Simulation summary

With rev-vdW-DF2, we obtain for the reaction RhF6* → RhF5* + F* on Rh(111) precovered with 6.0 NH per nm² (1.01 nm² cell) (remark: this method missed its lab check on clean surfaces' barriers; the layer rearranges into a higher form than its reference, and a lower one may exist; any barrier to entering the layer is left out) a TS energy vs. gas-phase reactant of -4.10 eV.
Calculations on MoO2Cl2* dissociation to MoOCl2* + O* on CH3/Mo(321) with 7.2 CH3 species/nm² (slab cell with a surface area of 1.11 nm²) with optB88-vdW//rev-vdW-DF2 (remark: the same calculation in rev-vdW-DF2 missed its lab check on clean surfaces' barriers; the saddle has no imaginary mode on a rigid slab; the layer rearranges into a higher form than its reference, and a lower one may exist; the search may have missed a lower arrangement of the layer) yield a TS energy vs. gas-phase reactant of -3.35 eV and a ΔΔE_TS (covered − clean, each vs. gas phase) of 2.45 eV.
With r²SCAN+rVV10//rev-vdW-DF2, we obtain for the reaction CH3CH2I* → CH2CH2I* + H* on Ru(0001) precovered with 1.3 PhEt per nm² (1.59 nm² cell, PhEt: ethylbenzene) (remark: the same calculation in rev-vdW-DF2 missed its lab check on clean surfaces' barriers; any barrier to entering the layer is left out; a reactant or product has no intact minimum; further bonds break past the saddle) a TS energy vs. gas-phase reactant of -1.25 eV.